Computed values

1. low-density amorphous InGaZnO₄ (4.75 g/cm³), metal atom (of those within 4 Å) whose 1s level changes most at interstitial H (charge +1): HSE06 ΔSCF on r2SCAN geometries (remark: not checked against measurements; a learned potential made the glass; some sites aren't minima in HSE06; some sites include a lasting rearrangement of the glass) 1σ spread of the Zn 2p core-level binding-energy shift over 11 sites where that atom is Zn 0.34 eV